Cu2Al3 (space group P-3m1), free-standing 1 nm thick (0001) film, 10 atomic layers, both faces Al-terminated and cut 0.95 Å above the next Cu layer, 300 K, current along [1-100]
functional: DFT (r2SCAN)
remark: not checked against measurements
ballistic conductance per width (Fermi level shifted by -0.2 eV): 8.79 G₀/nm
ballistic conductance per width (Fermi level shifted by -0.1 eV): 9.27 G₀/nm
ballistic conductance per width (Fermi level shifted by +0.1 eV): 9.27 G₀/nm
ballistic conductance per width (Fermi level shifted by +0.2 eV): 8.24 G₀/nm

bixbyite In2O3 (space group Ia-3), Ir at the In position (Ir_In), charge +1, spin 1/2, on the In site with 6 O at a mean 2.18 Å, about Ci symmetry, nucleus: O with 1 Ir at 2.01 Å and 3 In at 2.21 to 2.29 Å, 2.01 Å from the atom with the most spin, mean of 2 alike
functional: hybrid DFT (HSE06)
principal ¹⁷O hyperfine value (smallest in size): 3.70 MHz
principal ¹⁷O hyperfine value (middle in size): 6.34 MHz
principal ¹⁷O hyperfine value (largest in size): -16.9 MHz
core-polarization part of the isotropic ¹⁷O hyperfine coupling: 4.24 MHz

amorphous gallium zinc oxide with an atomic Ga:Zn ratio of 1:2, Zn atom (bonded to 4 O; 3.63 Å from the defect) at an O vacancy (charge +2; the missing O was bonded to 1 Ga and 2 Zn; nearest metals Zn at 2.3 Å, Zn at 2.6 Å, Ga at 2.9 Å, Zn at 3.1 Å and Zn at 3.1 Å)
functional: DFT (r2SCAN)
remark: not checked against measurements; a learned potential made the glass; without the cell's charged background, about 0.2 eV higher per unit of positive charge; with the core hole its sign may differ
initial-state Zn 1s binding-energy shift (relative to its element's mean in the defect-free film): -0.01 eV
initial-state Zn 1s binding-energy shift (relative to the same atom without the defect): 0.19 eV

amorphous indium zinc oxide with an atomic In:Zn ratio of 2:1, O atom (bonded to 2 In and 2 Zn; 3.60 Å from the defect) at an O vacancy (charge +2; the missing O was bonded to 3 In and 1 Zn; nearest metals In at 2.3 Å, In at 2.5 Å, In at 2.6 Å, In at 2.8 Å and Zn at 2.9 Å)
functional: LAK on r2SCAN geometries
remark: such values missed their lab check; a learned potential made the glass; includes a lasting rearrangement of the glass
quadrupole coupling C_Q of ¹⁷O: -2.20 MHz

amorphous Ga-Zn oxide (Ga:Zn = 1:5), O atom (bonded to 4 Zn; 3.09 Å from the defect) at an O vacancy holding one H (charge +1; as H on metal; the missing O was bonded to 1 Ga and 3 Zn; nearest metals Ga at 1.7 Å, Zn at 2.0 Å, Zn at 2.3 Å, Zn at 2.4 Å and Zn at 3.4 Å)
functional: LAK on r2SCAN geometries
remark: such values missed their lab check; a learned potential made the glass; the sign means little, as η is near 1
quadrupole coupling C_Q of ¹⁷O: 1.33 MHz

bare monoclinic-phase ZrO2 (-111) substrate, Si atom (bonded to 3 H and N, and to O of the surface) of intact adsorbed trisilylamine, coverage 0.75 per nm²
functional: PBEsol ΔSCF on r2SCAN+rVV10 geometries
remark: not checked against measurements; at best metastable, as a reacted form is lower
core-level Si 2p3/2 binding-energy shift (relative to Si bonded to 3 H and N in gaseous SiH3(NSi2H6)): -1.50 eV

H2O on Cp-precovered Mo(321) (2.4 Cp/nm²), 1.67 nm² cell
functional: r2SCAN+rVV10//rev-vdW-DF2
remark: the same calculation in rev-vdW-DF2 missed its lab check on clean surfaces; the layer has a lower arrangement that the search missed
adsorption energy (negative if bound): -0.72 eV

amorphous gallium zinc oxide with an atomic Ga:Zn ratio of 2:1, O atom (bonded to 2 Ga and 1 Zn; 2.74 Å from the defect) at an O vacancy with one H 3.5 Å away (charge -1; as H on metal; the missing O was bonded to 2 Ga and 1 Zn; the metals nearest to the vacant site are Ga at 1.3 Å, Ga at 1.8 Å, Zn at 2.1 Å, Ga at 3.2 Å and Ga at 3.5 Å)
functional: LAK on r2SCAN geometries
remark: such values missed their lab check; a learned potential made the glass; metals trap two of the electrons
quadrupole coupling C_Q of ¹⁷O: -3.02 MHz

monoclinic As2Se3, Re at the As position (Re_As), on the 4e site with 3 Se neighbours at a mean 2.43 Å
functional: r2SCAN+rVV10 with HSE06 band edges
remark: a lower state may be missing; spin-orbit coupling matters here, and is left out; less sure for a partly filled d or f shell
transition level above valence band (+1/0): 0.68 eV
transition level below conduction band (+1/0): 1.32 eV
transition level above valence band (0/-1): 1.26 eV
transition level below conduction band (0/-1): 0.74 eV

Ru(acac)3* → Ru(CH3C(O)CHC(CH2)O)(acac)2* + H* on C2H5-modified Ru(0001) (C2H5 coverage 3.1 nm⁻²), 1.59 nm² cell, acac: acetylacetonate
functional: RPBE//rev-vdW-DF2
energy of the transition state less that on the clean surface, both relative to the gas: 1.31 eV

single Ni-for-Si substitution in the terminating Co/Si plane of CoSi2(110), Ni relaxes off the site
functional: RPBE on rescaled rev-vdW-DF2 geometries
remark: the same calculation in rev-vdW-DF2 missed its lab check on pure metals; metastable, as the impurity lies lower away from the site
substitution energy (Ni taken from ferromagnetic solid Ni, Si returned to solid Si): 0.40 eV
segregation energy (from the like site 3.8 Å deep, negative if this site is favored): -0.50 eV

amorphous Si2N2O surface with 1.7 NH2/nm², 3.4 OH/nm² and 3.4 NH/nm², etch step (*N)(*O)2Si(NH2) + H2O(g) → (*N)(*O)Si(NH2)(OH) + *OH (H2O breaking the Si-O back bond), at the Si that starts bonded to O at 1.63, O at 1.64, N at 1.71 and N at 1.72 Å, whose 1.63 Å bond breaks, 1.18 nm² cell
functional: transition-state theory on rev-vdW-DF2//r2SCAN+rVV10
remark: r2SCAN+rVV10 missed its lab check on barriers; a higher saddle may lie on the way; its edge-sharing tetrahedra may be unusually reactive; one patch of a glass that a learned potential made; one site of one small amorphous model; the surface is metastable, as it has a lower form
log10 of the rate of crossing the barrier in s⁻¹ (from the gas at 1 Torr, per free site, 250 °C): -4.7
log10 of the rate of crossing the barrier in s⁻¹ (from the gas at 1 Torr, per free site, 600 °C): -2.0
log10 of the rate constant of crossing the barrier in s⁻¹ (from the adsorbed state, 25 °C): -11.6
log10 of the rate constant of crossing the barrier in s⁻¹ (from the adsorbed state, 250 °C): -1.3
log10 of the rate constant of crossing the barrier in s⁻¹ (from the adsorbed state, 600 °C): 4.2

gaseous Ta(NH2)5, name: pentaamidotantalum
functional: G0W0@ωB97X-D3(BJ)//ωB97X-D3(BJ)
remark: not checked against measurements
binding energy of occupied level 13 (counted from the highest, with levels of like energy grouped): 25.3 eV
binding energy of occupied level 14 (counted from the highest, with levels of like energy grouped): 25.8 eV

cubic O3Y2, O vacancy defect adjacent to Ca at the Y position (Vac_O–Ca_Y), charge 0, spin 1/2, on the Y site with 6 O at a mean 2.28 Å, about C1 symmetry, nucleus: Y with 5 O at 2.20 to 2.31 Å, 4.24 Å from the atom with the most spin
functional: PBEsol on HSE06 geometries
net spin on the atom (in its Voronoi cell): 0.222 electrons

hydroxylated α-Al2O3(0001), with 15.3 bridging OH per nm², reaction O-H* + O-AlH2(NEtMe2)* → (O)2AlH(NEtMe2)* + H2 (later ligand exchange; following O-H* + AlH3(NEtMe2) → O-AlH2(NEtMe2)* + H2; the grafted Al is bonded to one O and one OH of the surface), 1.37 nm² cell
functional: rev-vdW-DF2//r2SCAN+rVV10
remark: r2SCAN+rVV10 missed its lab check on barriers
activation barrier: 0.54 eV

bare Cu(111) slab, Si atom (in SiH3; bonded to 3 H, and to 3 Cu of the surface) of the adsorbed product of the step SiH3(NiPr2) → SiH3* + NiPr2*, coverage 1.14 per nm²
functional: r2SCAN ΔSCF on r2SCAN+rVV10 geometries
remark: its lab check passed, but had no case like this; the product may have lower forms
core-level Si 2p3/2 binding energy (from the Fermi level, calibrated to one measured line): 99.65 eV